Computed values

With optB88-vdW//rev-vdW-DF2, we obtain for an adlayer of atomic Al on Al/Cu-terminated θ-CuAl2(101) (1.41 nm² cell) (remark: not checked against measurements; lies above a mixture of thinner and denser layers in rev-vdW-DF2) an average formation energy per adsorbate with respect to solid Al, 6.4 adsorbates/nm² of -0.04 eV, an average formation energy per adsorbate with respect to solid Al, 8.5 adsorbates/nm² of -0.05 eV and an average formation energy per adsorbate with respect to solid Al, 10.7 adsorbates/nm² of -0.07 eV.

Calculations on an adlayer of MeCp on Ir(100) (1.19 nm² cell) with r2SCAN+rVV10//rev-vdW-DF2 (remark: not checked against measurements) yield an E_form per adsorbate (mean, 0.8 nm⁻², reference states CH4(g), H2(g)) of 3.74 eV, an E_form per adsorbate (mean, 1.7 nm⁻², reference states CH4(g), H2(g)) of 3.79 eV, an E_form per adsorbate (mean, 2.5 nm⁻², reference states CH4(g), H2(g)) of 4.02 eV and an E_form per adsorbate (mean, 3.4 nm⁻², reference states CH4(g), H2(g)) of 4.35 eV.